At the ωB97X-D3(BJ) level, the transition state of the gas-phase oxidative addition Rh(Me-amd)(CO)2 + N2H4 → Rh(Me-amd)(NH2)2(CO)2 (singlet path; Me-amd: N,N'-dimethylacetamidinate) (remark: spin-contaminated) shows a N-N distance (breaking bond) of 2.07 Å, a N-N Mayer bond order (breaking bond) of 0.58, a Rh-N distance (shorter forming bond) of 1.98 Å, a Rh-N Mayer bond order (shorter forming bond) of 0.72, a Rh-N distance (longer forming bond) of 2.19 Å and a Rh-N Mayer bond order (longer forming bond) of 0.62.

At the ωB97X-D3(BJ) level, the reactant complex of the gas-phase oxidative addition Ru(Me-amd)2(CO) + N2H4 → Ru(Me-amd)2(NH2)2(CO) (singlet; Me-amd: N,N'-dimethylacetamidinate) shows a N-N distance (bond that the reaction breaks) of 1.43 Å, a N-N Mayer bond order (bond that the reaction breaks) of 1.07, a Ru-N distance (shorter bond that the reaction forms) of 2.14 Å, a Ru-N Mayer bond order (shorter bond that the reaction forms) of 0.49, a Ru-N distance (longer bond that the reaction forms) of 3.00 Å and a Ru-N Mayer bond order (longer bond that the reaction forms) of 0.03.